Calculated properties

Q: What does DFT (r2SCAN) give for the Be interstitial neighboring a Be dopant on a Ga site in wurtzite gallium nitride (charge +1, Cs symmetry, local vibrational mode: the 4th highest of 10, mostly of atoms other than the defect's Be and Be, in a phonon gap) (remark: its lab check passed, but had no case like this)?
A: The ν_harm is 510 cm^-1.

Task: estimate the LAK on r2SCAN geometries result for an O atom (neighbours In at 2.10 Å (which has 5 O), In at 2.11 Å (6 O), In at 2.14 Å (5 O), In at 2.34 Å (6 O); 2.11 Å from the defect) at an O vacancy (charge +2; the missing O was bonded to 4 In; nearest metals In at 2.1 Å, In at 2.4 Å, In at 2.6 Å, In at 3.1 Å and In at 3.1 Å) in a-InZnO (In:Zn = 5:1) (remark: such values missed their lab check; a learned potential made the glass; the sign means little, as η is near 1).
Answer: ¹⁷O quadrupolar coupling constant C_Q 2.60 MHz and η (EFG) 0.89

Task: estimate the DFT (PBEsol) result for randomly located carbon interstitial defects (C_i) in cobalt disilicide (CoSi2) in Fm-3m, no. 225 (12.1 per 100 lattice sites, begun on the site that a DFT search chose, begun with parallel moments) (remark: the interstitials may not be on their most stable site; many defects may have changed form on relaxing; some light atoms bonded to each other; not fully relaxed).
Answer: density of states at the Fermi level 0.28 states/(eV atom)

Q: What does HSE06 ΔSCF on r2SCAN+rVV10 geometries give for a C atom (bonded to 3 H and Si; one of 2 alike) of intact adsorbed SiMe2(NMe2)2 on hydroxyl-covered wurtzite-type ZnO(0001) bearing 5.6 bridge-bonded OH groups per square nanometer (adsorption density 0.92 nm⁻²) (remark: its lab check passed, but had no case like this; the slab has an unscreened polarization field; the slab's own field lowers the top's lines by roughly 0.2 eV against the substrate's; a bond of the surface opens)?
A: The C 1s core ionization energy (relative to the vacuum level of the surface with no adsorbate, calibrated using one experimental peak) is 286.94 eV.

Q: What does RPBE//rev-vdW-DF2 give for the reaction NH3* → NH2* + H* on Ir(111) precovered with 1.2 (Cp) per nm² (1.61 nm² cell)?
A: The forward activation barrier from the adsorbed reactant is 1.25 eV and the reverse activation barrier from the separately adsorbed products is 0.87 eV.

Q: What does RPBE//r2SCAN+rVV10 give for the reaction LaCl3* + pyridine(g) → LaCl3(py)* (py = pyridine) at a top La atom (originally bonded to 6 O) on bare (0001) surface of hexagonal La2O3 (periodic surface cell, 1.20 nm² in area) (remark: not checked against measurements; a state may be metastable)?
A: The ligand uptake energy (negative = exothermic) is 0.68 eV.

Task: estimate the DFT (r2SCAN) result for a Mg dopant on an Al site in ordered In0.25Al0.75P in P-43m, no. 215 (ordered phase of the alloy).
Answer: net atomic charge of Mg from Bader analysis, defect charge state -1 1.61 e

Task: estimate the DFT (r2SCAN) result for an O atom (neighbours Ga at 1.83 Å (which has 4 O), Zn at 1.95 Å (4 O), Zn at 1.96 Å (4 O), Zn at 2.38 Å (4 O); 2.55 Å from the defect) at interstitial H (charge -1; as H on metal; nearest metals Zn at 1.7 Å, Zn at 1.8 Å, Zn at 1.9 Å, Zn at 2.6 Å and Zn at 3.3 Å) in a-GaZnO (Ga:Zn = 1:2) (remark: such values missed their lab check; a learned potential made the glass; usually not the lowest form at this charge).
Answer: ¹⁷O quadrupolar coupling constant C_Q -3.80 MHz and η (EFG) 0.53

Task: estimate the rev-vdW-DF2 result for SiCl4 on the Si-terminated tetragonal WSi2(112) surface at an initial O coverage of 12.1 atoms/nm² (slab area 1.24 × 10⁻¹⁴ cm² per cell) (remark: the surface itself rearranges; may include a further rebuilding of the surface).
Answer: net Bader charge of the adsorbate 0.02 e, Δφ on adsorption -0.24 eV and largest harmonic frequency of the adsorbed species 596 cm^-1

Task: estimate the r2SCAN+rVV10 result for Mg-doped, O-deficient Pca2_1 Hf0.5Zr0.5O2 with Mg on 3.12% of cation sites and O vacancies on 1.56% (charge-compensating) plus 1.56% (uncompensated) of the O sites (zero stress, one Zr16Hf15MgO62 special quasirandom structure (SQS)) (remark: not checked against measurements).
Answer: average low-frequency dielectric constant at constant strain 23.7, average high-frequency dielectric constant ε∞ 5.01, ε11^S (static, a = long axis) 20.5, low-frequency dielectric constant along [010], clamped cell 25.2 and ε33^S (static, polar axis c) 25.2

Task: estimate the PBEsol + Landauer transport result for Mo at the Σ5 (001) twist grain boundary in fcc Rh (substituting for Rh, 2.77 solute atoms per nm²) (remark: the same calculation in r2SCAN missed its lab check on pure metals' clean boundaries; the solute changed the boundary's structure; may not be converged).
Answer: additional specific resistance due to the solute 0.084 fΩ m², ASR (area-specific resistance) 0.505 fΩ m², electron reflection coefficient R (mean) 54.4 % and Landauer conductance per unit cross-sectional area 1.077 ×10¹⁵ S/m²

Task: estimate the DFT (r2SCAN) result for an O atom (bonded to 3 In and 1 Zn at 2.05 to 2.18 Å) in a-InZnO (In:Zn = 2:1) (defect-free, melt-quenched sample 8) (remark: such values missed their lab check; a learned potential made the glass).
Answer: ¹⁷O quadrupolar coupling constant C_Q -1.13 MHz and η (EFG) 0.71

Q: What does r2SCAN+rVV10//rev-vdW-DF2 give for the reaction cyclo[C(CH)CHCHCHCH]* → cyclo[C(C)CHCHCHCH]* + H* on Si-terminated HfSi(210) (axes b < c < a) (remark: the same calculation in rev-vdW-DF2 missed its lab check)?
A: The forward activation barrier from the adsorbed reactant is 0.87 eV.

Task: estimate the DD-PBE0 on r2SCAN+rVV10 geometries result for a (001) superlattice of anatase TiO2 and ZrO2 (5 and 1 cation planes in turn, stress-free, space group C2) (remark: not checked against measurements).
Answer: computed Eg 3.50 eV

Q: What does HSE06 on r2SCAN geometries give for an O atom (bonded to 1 In, 2 Ga and 1 Zn; 2.72 Å from the defect) at interstitial H (charge -1; as H on metal; nearest metals In at 1.9 Å, In at 2.0 Å, Ga at 3.0 Å, Ga at 3.2 Å and In at 3.4 Å) in amorphous In-Ga-Zn oxide (In:Ga:Zn = 2:3:1) (remark: such values missed their lab check; a learned potential made the glass; the structure isn't a minimum in HSE06; usually not the lowest form at this charge; the sign means little, as η is near 1)?
A: The ¹⁷O quadrupolar coupling constant C_Q is -2.88 MHz.

Task: estimate the binary-encounter-Bethe (BEB) theory on G0W0 levels//ωB97X-D3(BJ) result for gaseous In(NEtMe)3 (name: tris(ethylmethylamido)indium) (remark: this method missed its lab check).
Answer: maximum of the total ionization cross section σ_ion(E) for electron collisions 40.0 Å²